When CoAg2Cu (#99) is calculated with LDA (remark: doubtful: it includes the strain energy of another functional's geometry), the formation energy per atom is 0.25 eV atom⁻¹.